{"compound": "I-doped wurtzite CdSe (P6₃mc) with I on 1.39% of the Se sites (2.4×10²⁰ cm⁻³)", "system": "periodic array of neutral dopants, at the undoped r2SCAN+rVV10 lattice, no spin-orbit coupling", "method": "TASK on r2SCAN geometries", "remark": "not checked against measurements", "shift of the valence band maximum on doping, referenced to the host atomic cores [eV]": -0.016, "remaining spectral weight at the top of the valence band [%]": 99, "projection of the VBM state onto I [%]": 0.2, "CBM shift upon doping, with host-core alignment [eV]": -0.026, "unfolded spectral weight of the conduction band minimum [%]": 99, "percentage contribution of iodine to the conduction band minimum (CBM) [%]": 0.4}
{"compound": "the reaction Ir(C2H4)2(Cp)* → Ir(C2H4)2* + (Cp)* on Si-terminated IrSi(011) (axes b < a < c)", "method": "harmonic transition-state theory on r2SCAN+rVV10//rev-vdW-DF2", "remark": "the same calculation in rev-vdW-DF2 missed its lab check on barriers; the barrier may be far too high, as the path may not begin at the reactant's lowest pose; DFT didn't follow the whole path", "log10(kf/s⁻¹) at 200 °C": 2.6, "log10(kf/s⁻¹) at 300 °C": 4.6, "log10(kf/s⁻¹) at 400 °C": 6.0, "log10 of the reverse rate constant in s⁻¹ at 300 °C, per site at unit coverages": -9.5, "common logarithm of the reaction probability per molecule striking the surface from the gas at 300 °C": 0.0}
{"compound": "gaseous NbF4(SMe2)", "system": "name: (dimethyl sulfide)tetrafluoroniobium", "method": "ωB97M-V//ωB97X-D3(BJ)", "remark": "not checked against measurements", "adiabatic EA (anion relaxes to weakly associated fragments) [eV]": 1.13}
{"compound": "zinc-blende SiGe", "system": "interstitial vanadium atom, an ordered alloy, charge 0, spin 1/2, about C3v symmetry, nucleus: Ge with 4 Si at 2.40 to 2.48 Å and 1 V at 2.78 Å, 2.78 Å from the atom with the most spin, mean of 3 alike", "method": "r2SCAN on HSE06 geometries", "remark": "the ground state is unsure; the isotropic part lacks core polarization", "isotropic ⁷³Ge hyperfine constant [MHz]": -3.14, "b(⁷³Ge) (hyperfine tensor with A∥ = a + 2b) [MHz]": -3.12}
{"compound": "amorphous indium zinc oxide with an atomic In:Zn ratio of 2:1", "system": "In atom (bonded to 5 O at 2.09 to 2.25 Å), defect-free, quenched sample 8", "method": "HSE06 on r2SCAN geometries", "remark": "such values missed their lab check, which had only other elements; a learned potential made the glass; the sign means little, as η is near 1", "¹¹⁵In C_Q [MHz]": -232}
{"compound": "germanium", "system": "Hᵢ–Si_Ge complex, net spin 0 μB at charge +1 and 1 μB at charge 0", "method": "HISS", "remark": "one charge is never the lowest (negative U)", "generalised configuration coordinate offset ΔQ between the +1 and 0 charge states [amu^½ Å]": 1.39, "largest shift in atomic position between the relaxed +1 and 0 charge states [angstrom]": 0.09}
{"compound": "Ti_1 on clean TaC(100)", "method": "rev-vdW-DF2", "remark": "the same calculation in r2SCAN+rVV10 missed its lab check on barriers; functionals disagree on its spin", "adatom migration barrier for hopping in the most favorable direction [eV]": 0.153}
{"compound": "a single Sn adatom on monolayer MoTe2", "system": "unreacted with the surface", "method": "DFT (PBEsol)", "remark": "the same calculation in r2SCAN+rVV10 missed its lab check; the program warned about an electronic state", "energy released on adsorbing a free atom from vacuum (positive if exothermic) [eV]": 1.27}
{"compound": "organosilicate glass (SiCOH) with one methyl group to each Si (modelled as Si22C22O33H66)", "system": "reaction Si-O + CH3OH → Si-OCH3 + H-O of one molecule with one Si-O bond, at one 1.63 Å bond picked as typical, with the attacked Si bonded to 3 O and 1 C, and the leaving O to 2 Si at an angle of 130° to the bond", "method": "rev-vdW-DF2 on r2SCAN+rVV10 geometries", "remark": "barely checked against measurements; the glass is a bond-switching model; probably about 0.2 eV too low, to judge by coupled cluster on molecules", "reaction barrier measured from the free molecule and the empty glass [eV]": 1.41, "energy barrier relative to the most stable pre-reaction complex at the bond [eV]": 1.79}
{"compound": "one Cu adatom at the A step of Au(111), the step with a square microfacet", "method": "transition-state theory on PBEsol with r2SCAN+rVV10's prefactor", "remark": "the same calculation in r2SCAN+rVV10 missed its lab check on barriers; only a scale, as the barrier is under 3 kT", "single-path rate of terrace migration by hopping at 250 °C [s⁻¹]": 1.5e+11, "single-path rate of terrace migration by hopping at 400 °C [s⁻¹]": 2.7e+11}
{"compound": "ruthenium monosilicide", "space_group": "Pm-3m, #221", "system": "under a constant hydrostatic pressure of 8 GPa, in tension along [111], other stresses relaxed, stress and strain counted from the hydrostatic state", "method": "DFT (r2SCAN)", "strain enthalpy at 1% tensile strain [meV atom⁻¹]": 0.9, "strain enthalpy at 2.5% tensile strain [meV atom⁻¹]": 5.7, "strain enthalpy at 5% tensile strain [meV atom⁻¹]": 22.3, "strain enthalpy at 7.5% tensile strain [meV atom⁻¹]": 47.8}
{"compound": "SiHCH₃* → SiCH₃* + H* on the Ni/Si-terminated NiSi(010) surface (lattice parameters b < a < c)", "method": "RPBE//rev-vdW-DF2", "remark": "not checked against measurements", "ΔE_rxn (species adsorbed separately) [eV]": -0.17}